| formula | system | theory | remark | ground-state intrinsic atomic orbital (IAO) charge on the silicon atom [e] |
|---|---|---|---|---|
| layer of (100)-oriented o-Hf0.5Zr0.5O2 with an amorphous SiO2 underlayer | Si atom (bonded to 4 O at 1.58 to 1.69 Å; 6.6 Å from the defect's centre; 0.9 Å into the amorphous SiO2 from the interface) at an O vacancy with added H (charge +3; 1.4 Å into the amorphous SiO2 from the interface) in a stack | HSE06 | one small model of the interface; the alloy is an ordered stand-in; includes a wider rearrangement of the stack; atoms move off their sites; the passivant doesn't stay bonded at the defect | 1.77 |